Computed values

## orthorhombic Mg2CdTe3 [Cmc2_1]
DFT (r2SCAN) results
G: 13 GPa
tensile modulus: 36 GPa

## Fe2Co3Si [Cmmm], (110) surface
DFT (r2SCAN) results
specific surface energy: 2.7 J m⁻²

## MgIn2GeN4 [I-42m], temperature: 900
r²SCAN+rVV10 results
phonon thermal conductivity along the c axis at 900 K from r2SCAN Boltzmann transport calculations: 15.72 W/(m·K)

## NaCaMgFeSi4O12 [C2]
r²SCAN+U, with HSE06's ε∞ results
maximum thickness-extensional electromechanical coupling k_t²: 1.0 %
largest g33 over all crystal orientations: 32.9 mV m/N
highest thin-film figure of merit for energy harvesting (e31,f²/ε): 0.9 GPa
k²_max (thickness-shear mode): 1.8 %